Formula, Space group, Case, Functional, Remark, Result
AgAu2Co, C2/m, -, PET-OMat-S (machine-learned potential), without LO-TO splitting, top optical phonon 194 cm-1
FeMnTi2, P4/mmm, "(001) biaxial strain, ε = +2.25%", r2SCAN, doubtful, net moment 0.28 μB/atom
Ni2Y5Sb, I4/mcm, -, PBE, -, largest spin moment on one atom 0.000 μB
SnSi5, P3m1, -, r2SCAN, -, volume 22.3 Å³/atom